Computed values

- Ga1 Mn3 Ti4 (Pmmm): r²SCAN abs. cross section per particle volume (small sphere in water, 400–700 nm) 12 μm²/μm³, abs. cross section per particle volume (small sphere in water, 700–1350 nm) 5.8 μm²/μm³
- Mo5 Ti1 (Cmmm): r²SCAN abs. cross section per particle volume (small sphere in water, 400–700 nm) 10 μm²/μm³, abs. cross section per particle volume (small sphere in water, 700–1350 nm) 3.7 μm²/μm³
- Pt1 Si1 Y2 (P21/m): r²SCAN abs. cross section per particle volume (small sphere in water, 400–700 nm) 22 μm²/μm³, abs. cross section per particle volume (small sphere in water, 700–1350 nm) 5.0 μm²/μm³
- Co1 La1 Ru1 Si2 (I-4m2): r²SCAN abs. cross section per particle volume (small sphere in water, 400–700 nm) 16 μm²/μm³, abs. cross section per particle volume (small sphere in water, 700–1350 nm) 7.4 μm²/μm³
- Ba4 Nb14 O23 (Cmmm): r²SCAN abs. cross section per particle volume (small sphere in water, 400–700 nm) 17 μm²/μm³, abs. cross section per particle volume (small sphere in water, 700–1350 nm) 7.2 μm²/μm³
- KRhHfS3 (P21/m): r²SCAN abs. cross section per particle volume (small sphere in water, 400–700 nm) 7.5 μm²/μm³, abs. cross section per particle volume (small sphere in water, 700–1350 nm) 9.0 μm²/μm³
- Mg6PtIn2 (P-62m): r²SCAN abs. cross section per particle volume (small sphere in water, 400–700 nm) 11 μm²/μm³, abs. cross section per particle volume (small sphere in water, 700–1350 nm) 3.0 μm²/μm³
- C1 Sb1 Y3 (Cmmm): r²SCAN abs. cross section per particle volume (small sphere in water, 400–700 nm) 14 μm²/μm³, abs. cross section per particle volume (small sphere in water, 700–1350 nm) 8.8 μm²/μm³
- Mg1 Ni1 Sr1 (Immm): r²SCAN abs. cross section per particle volume (small sphere in water, 400–700 nm) 26 μm²/μm³, abs. cross section per particle volume (small sphere in water, 700–1350 nm) 5.8 μm²/μm³
- Ca2Rh2Al3 (C2/m): r²SCAN abs. cross section per particle volume (small sphere in water, 400–700 nm) 23 μm²/μm³, abs. cross section per particle volume (small sphere in water, 700–1350 nm) 6.6 μm²/μm³
- Mg3 N6 Nb1 Zr2 (C2/m): r²SCAN abs. cross section per particle volume (small sphere in water, 400–700 nm) 2.9 μm²/μm³, abs. cross section per particle volume (small sphere in water, 700–1350 nm) 12 μm²/μm³
- CrRhPt2 (P4/mmm): r²SCAN abs. cross section per particle volume (small sphere in water, 400–700 nm) 8.8 μm²/μm³, abs. cross section per particle volume (small sphere in water, 700–1350 nm) 3.6 μm²/μm³
- As1 C1 Ge1 Sc4 (I4mm): r²SCAN abs. cross section per particle volume (small sphere in water, 400–700 nm) 13 μm²/μm³, abs. cross section per particle volume (small sphere in water, 700–1350 nm) 6.6 μm²/μm³
- Ge1 Ni1 V6 (Pm-3): r²SCAN abs. cross section per particle volume (small sphere in water, 400–700 nm) 12 μm²/μm³, abs. cross section per particle volume (small sphere in water, 700–1350 nm) 2.6 μm²/μm³
- Al1 Hf2 Mn1 (P4/mmm): r²SCAN abs. cross section per particle volume (small sphere in water, 400–700 nm) 7.1 μm²/μm³, abs. cross section per particle volume (small sphere in water, 700–1350 nm) 2.7 μm²/μm³
- Y4MgGa12 (Im-3m): r²SCAN abs. cross section per particle volume (small sphere in water, 400–700 nm) 11 μm²/μm³, abs. cross section per particle volume (small sphere in water, 700–1350 nm) 3.4 μm²/μm³
- Ba1 Mo6 Te8 (R-3): r2SCAN+rVV10 abs. cross section per particle volume (small sphere in water, 400–700 nm) 6.2 μm²/μm³, abs. cross section per particle volume (small sphere in water, 700–1350 nm) 2.8 μm²/μm³
- Nb5 O8 Ra1 (P4/m): r²SCAN abs. cross section per particle volume (small sphere in water, 400–700 nm) 16 μm²/μm³, abs. cross section per particle volume (small sphere in water, 700–1350 nm) 4.0 μm²/μm³
- Ca1 La2 Pd2 (P4/mbm): r²SCAN abs. cross section per particle volume (small sphere in water, 400–700 nm) 23 μm²/μm³, abs. cross section per particle volume (small sphere in water, 700–1350 nm) 6.4 μm²/μm³
- Nb2WCo9 (P4/mmm): r²SCAN abs. cross section per particle volume (small sphere in water, 400–700 nm) 6.3 μm²/μm³, abs. cross section per particle volume (small sphere in water, 700–1350 nm) 1.9 μm²/μm³
- Ni4 Zr3 (R-3): r²SCAN abs. cross section per particle volume (small sphere in water, 400–700 nm) 13 μm²/μm³, abs. cross section per particle volume (small sphere in water, 700–1350 nm) 4.9 μm²/μm³
- Au2 Ga1 Pd1 (P4/mmm): r²SCAN abs. cross section per particle volume (small sphere in water, 400–700 nm) 16 μm²/μm³, abs. cross section per particle volume (small sphere in water, 700–1350 nm) 5.8 μm²/μm³
- Ga2 Pd9 Sr1 (I41/amd): r²SCAN abs. cross section per particle volume (small sphere in water, 400–700 nm) 17 μm²/μm³, abs. cross section per particle volume (small sphere in water, 700–1350 nm) 6.4 μm²/μm³
- La1 Pt1 Si1 (I41md): r²SCAN abs. cross section per particle volume (small sphere in water, 400–700 nm) 19 μm²/μm³, abs. cross section per particle volume (small sphere in water, 700–1350 nm) 6.6 μm²/μm³